Calculated properties

- amorphous In-Ga-Zn-O (In:Ga:Zn = 2:1:3), Ga atom (bonded to 5 O; 2.71 Å from the defect) at interstitial H (charge +1; as a hydroxyl; nearest metals Zn at 2.4 Å, Zn at 2.5 Å, In at 2.5 Å, Ga at 2.7 Å and In at 2.7 Å): LAK on r2SCAN geometries (remark: such values missed their lab check; a learned potential made the glass; includes a lasting rearrangement of the glass; the sign means little, as η is near 1) NQCC C_Q for Ga-71 14.7 MHz
- non-crystalline In-Ga oxide of metal composition In:Ga = 2:1, O atom (bonded to 3 In and 1 Ga at 1.85 to 2.33 Å), defect-free, melt-quenched sample 6: r2SCAN meta-GGA (remark: such values missed their lab check; a learned potential made the glass; the sign means little, as η is near 1) oxygen-17 quadrupolar coupling C_Q -3.23 MHz, asymmetry ηQ of the quadrupole coupling tensor 0.94
- alpha-Al2O3 (R-3c), point defect Ir_{Al}, charge -1, spin 1/2, about C1 symmetry, nucleus: O with 3 Al at 1.77 to 1.89 Å and 1 Ir at 2.20 Å, 2.2 Å from the atom with the most spin: HSE06 hybrid DFT oxygen-17 hyperfine interaction tensor eigenvalue closest to zero -85.8 MHz, intermediate-magnitude principal value of the ¹⁷O hyperfine tensor -85.9 MHz, oxygen-17 hyperfine interaction tensor eigenvalue farthest from zero -135 MHz, core-polarisation term of the isotropic ¹⁷O HFCC 11.9 MHz
- non-crystalline In-Ga oxide of metal composition In:Ga = 1:1, Ga atom (bonded to 5 O at 1.86 to 2.13 Å), defect-free, melt-quenched sample 6: r2SCAN meta-GGA (remark: such values missed their lab check; a learned potential made the glass) NQCC C_Q for Ga-71 12.0 MHz, asymmetry ηQ of the quadrupole coupling tensor 0.56
- interstitial H near the interfaces of the Si(001)/SiO2/ZrO2 stack, 1.3 Å into the amorphous SiO2 from interface 1, the upper (001) face of Si against SiO2, bonded to 1 O at charge +1, bonded to 1 Si at charge -1, Fermi level at the VBM of Si, against H2 molecules: HISS (remark: one site in one model; its rebonding leaves an atom further out short of a bond; not checked against measurements) E_f (q = 0) 1.20 eV
- amorphous HfAl2O5, one Kr atom, at one cell's lowest site, centred 2.19 Å from the nearest atom of the undisturbed glass, closest contact Kr to O 2.75 Å, at rest: r2SCAN+rVV10 (remark: a learned potential made the glass) highest harmonic normal-mode frequency of the gas species with the glass network fixed 160 cm^-1, harmonic vibrational frequency of the guest's 2nd highest mode with the glass atoms frozen 150 cm^-1, 3rd highest harmonic vibrational wavenumber of the guest in the rigid glass 80 cm^-1
- α-Ga2O3 (R-3c) with Sb on 1.56% of the Ga sites (6.5×10²⁰ cm⁻³), periodic array of neutral dopants, at the undoped r2SCAN lattice, no spin-orbit coupling: LAK on r2SCAN geometries (remark: not checked against measurements) shift of the valence band maximum on doping, referenced to the host atomic cores -0.010 eV, Bloch character retained by the valence band edge 98 %, antimony character of the valence band edge 0.2 %
- AlN, point defect Tc_{Al}, M_tot = 0 μ_B at q = 0, M_tot = 1 μ_B at q = -1, metastable state at q = -1: HISS (remark: such values missed their lab check) spectral width of the emission at T = 0 K (e⁻ capture, initial q = 0) 0.58 eV, free-to-bound emission linewidth at 0 K (hole capture in charge state -1) 0.60 eV